DFT results

Task: estimate the HSE06 on r2SCAN geometries result for an O atom (bonded to 1 In, 1 Ga and 1 Zn at 1.87 to 2.09 Å) in amorphous InGaZnO4 (cooled at 3 K/ps) (defect-free, quenched sample 5) (remark: such values missed their lab check; a learned potential made the glass).
Answer: quadrupole coupling C_Q of ¹⁷O 3.04 MHz

Q: What does PBEsol ΔSCF on HSE06 geometries give for a Ga atom (bonded to 1 H at 1.55 Å, 1 O at 1.87 Å and 2 As at 2.43 to 2.44 Å; 0.6 Å into the GaAs from the interface) in a stack of HfO₂/GaAs(001) stack (Ga-terminated substrate) (remark: atoms' shifts narrowly missed their lab check; one small model of the interface)?
A: The core-level Ga 2p binding-energy shift (relative to the mean line inside the GaAs) is -0.24 eV, the initial-state part of the Ga 2p shift (relative to the mean line inside the GaAs) is -0.64 eV and the final-state (screening) part of the Ga 2p shift (relative to the mean line inside the GaAs) is 0.40 eV.

Task: estimate the rev-vdW-DF2 result for the cyclo-CH(O)CHCH₂CH₂CHCH adsorption structure on Ir(211) (remark: this method missed its lab check).
Answer: formation energy (against H2O(g), CH4(g) and H2(g)) 4.46 eV

Q: What does PBE0-D3(BJ) give for the gas-phase reaction Hf(MeCp)(OtBu)3 → Hf(MeCp)(OH)(OtBu)2 + Me2C=CH2?
A: The magnitude of the transition state's imaginary frequency is 1516 cm-1, the C-H distance in the transition state (breaking bond) is 1.251 Å, the O-C distance in the transition state (breaking bond) is 2.156 Å and the O-H distance in the transition state (forming bond) is 1.423 Å.

Q: What does transition-state theory on r2SCAN+rVV10 give for the reaction [CH3O3S]* + Ru(tmm)(CO)3 → [CH3O3S]Ru(tmm)(CO)2* + CO (Ru(tmm)(CO)3 = tricarbonyl(trimethylenemethane)ruthenium) at a full inhibitor layer of methanesulfonic acid (bound by MeSO3H + OH* → CH3SO3* + H2O; 3.4 per nm²), less one molecule per cell, on amorphous SiO₂ surface bearing 4.1 OH groups per nm² (supercell area 1.45 nm², p_gas = 10 Pa) (remark: not checked against measurements; an unconfirmed saddle; one patch of a glass that a learned potential made; the slab has a lower form; with estimated vibrations)?
A: The log10 of the prefactor of the reaction from the adsorbed state in s⁻¹ (250 °C) is 11.9 and the log10 of the rate constant of the reaction from the adsorbed state in s⁻¹ (250 °C) is -7.6.

Task: estimate the RPBE//rev-vdW-DF2 result for the reaction CHOH* → COH* + H* on Al/Ir-terminated IrAl(110).
Answer: activation barrier from the adsorbed reactant 1.04 eV

Task: estimate the CCSD(T)//ωB97X-D3(BJ) result for the gas-phase ion-pair formation e⁻ + NHtBu → tBu⁺ + NH⁻ + e⁻ (parent molecule: tert-butylaminyl radical) (remark: not checked against measurements).
Answer: thermochemical threshold energy at 0 K 9.79 eV

Task: estimate the transition-state theory on r2SCAN+rVV10 result for RuO4 adsorbed on a full inhibitor layer of butylamine (bound by BuNH2 → C4H10N* + ½ H2; 6.1 per nm²), less one molecule per cell, on clean Cu(111) surface (1.48 nm² supercell) (remark: not checked against measurements; with estimated vibrations).
Answer: Arrhenius activation energy of molecular desorption (250 °C) 3.57 eV, log10 of the prefactor of molecular desorption in s⁻¹ (250 °C) 17.0, log10 of the rate constant of molecular desorption in s⁻¹ (150 °C) -25.6, log10 of the rate constant of molecular desorption in s⁻¹ (250 °C) -17.4 and log10 of the rate constant of molecular desorption in s⁻¹ (350 °C) -11.9

Q: What does HSE06 on r2SCAN+rVV10 geometries give for a free-standing (001) slab of monoclinic (P21/c) HfO₂ with 6 cation layers (after in-plane lattice relaxation, areas referred to the as-cut slab, bare surfaces) (remark: not checked against measurements; the k-mesh can miss a band edge)?
A: The electron affinity (from the bulk band edge, mean of both faces) is 3.13 eV.

Q: What does CCSD(T)//ωB97X-D3(BJ) give for dissociative electron attachment to gas-phase MoO₂FCl yielding MoO₂Cl⁻ + F (remark: not checked against measurements; some of this molecule's thresholds have a large triples correction; a ground state's spin is unsure)?
A: The thermochemical threshold energy at 0 K is 3.14 eV.

Q: What does HSE06 hybrid DFT give for the C-vacancy pair (C_Al–Vac_Al) in corundum (aluminium oxide) (charge +2, spin 2, about C1 symmetry, nucleus: O with 3 Al at 1.87 to 1.94 Å, 5.07 Å from the atom with the most spin, mean of 2 alike) (remark: the ground state is unsure)?
A: The net p spin on the atom (in its PAW sphere) is 0.636 electrons.

Task: estimate the optB88-vdW//rev-vdW-DF2 result for CH₃NCH* dissociation into CH₃N* and CH* on the Al/Rh-terminated RhAl(110) surface (remark: the same calculation in rev-vdW-DF2 missed its lab check).
Answer: activation barrier from the adsorbed reactant 1.46 eV